Formula; Symmetry; Method; Lattice constant a [Å]; Lattice constant c [Å]
In2Sc4O; No. 139; r2SCAN; 4.329; 15.29